Calculations on the first intermediate in the aqueous oxidation of the Si-H bond of SiF3-H by peracetic acid with HF (3 further explicit waters, etchant at 1 mol/L, its parts already together, multistep oxidation; at this point: adduct) with B3LYP-D4/C-PCM yield a Si-H bond distance (bond to the leaving group) of 1.469 Å, an internuclear separation R(Si–O) of the new bond of 1.744 Å and a bond angle between the newly attached and departing groups of 124 °.

With B3LYP-D4/C-PCM, we obtain for the transition state in the aqueous oxidation of the Si-H bond of SiH2(SiH3)-H (a cluster model of silicon) by peracetic acid (3 further explicit waters, etchant at 1 mol/L, one-step oxidation; at this point: Si-O forms, H-O forms, Si-H breaks, O-O breaks and H transfer) a Si-H bond distance (bond to the leaving group) of 1.570 Å, a magnitude of the imaginary wavenumber of 704 cm^-1, a d(Si–O) of the forming bond of 1.828 Å and an attack angle relative to the bond to the leaving group of 60 °.

Calculations on gas-phase ligand exchange between SiHCl3 and SnCl4 to form SiCl4 and SnHCl3 with ωB97X-D3(BJ) yield an internuclear separation of the reacting Si–H bond in the first reactant of 1.47 Å, a Mayer bond order (MBO) of the reactive Si–H bond in the first reactant of 0.94, a q_Hirshfeld(Si) in the first reactant of 0.35 e, a R_Sn–Cl (reacting bond in reactant 2) of 2.28 Å, a BO_Mayer(Sn–Cl) of the reacting bond in reactant 2 of 1.04 and a Sn Hirshfeld charge (reactant 2) of 0.56 e.